Computed values

hybrid DFT (HSE06) predicts that V_O with added N near the a-Hf₀.₅Zr₀.₅O₂/a-SiO₂ interface (distance from interface 1 into the amorphous Hf₀.₅Zr₀.₅O₂: 1.2 Å) (remark: one site in one model; a metastable level; the defect moves or rebonds away from this site; includes a wider rearrangement of the stack; this method missed its lab check) has a defect level (+1/0) above EV of a-Hf₀.₅Zr₀.₅O₂ of 1.89 eV.